At the HSE06 level, the copper–magnesium complex (Cu$_\text{i}$–Mg$_\text{Al}$) in alpha-alumina (space group R-3c, #167) (charge -1, spin 1/2, about C3 symmetry, nucleus: O with 4 Al at 1.81 to 2.00 Å, 4.38 Å from the atom with the most spin, mean of 3 alike) (remark: this charge is never the stable one; the sign means little, as η is near 1) shows a ¹⁷O quadrupole coupling constant of -2.23 MHz and a quadrupole asymmetry parameter of 0.95.
According to HSE06, Bi on Hf's site in monoclinic HfO2 (space group P21/c) (charge 0, spin 1/2, about C1 symmetry, nucleus: O with 2 Hf at 2.06 to 2.07 Å and 1 Bi at 2.19 Å, 2.19 Å from the atom with the most spin) (remark: this charge is never the stable one; the sign means little, as η is near 1) has a ¹⁷O quadrupole coupling constant of -2.35 MHz and a quadrupole asymmetry parameter of 0.92.